compound; system; theory; nitrogen-14 hyperfine interaction tensor eigenvalue closest to zero [MHz]; ¹⁴N A-tensor eigenvalue of intermediate magnitude [MHz]; ¹⁴N HFC tensor principal value of greatest magnitude [MHz]; core-polarization correction to the ¹⁴N Fermi-contact hyperfine coupling [MHz]
β-Si3N4; complex of a nitrogen vacancy and a titanium-for-silicon substitution (VN–TiSi), charge 0, spin 1/2, on the N site with 3 Si at a mean 1.73 Å, about Cs symmetry, nucleus: N with 3 Si at 1.76 to 1.77 Å and 1 Ti at 2.75 Å, 2.75 Å from the atom with the most spin; hybrid DFT (HSE06); 18.0; 18.1; 24.7; -1.68